Simulation summary

compound; space group; system; theory; volume [Å³/atom]
CdBe4S2Se3; Imm2; uniaxial strain ε = -1.5% along [010]; SCAN+rVV10; 18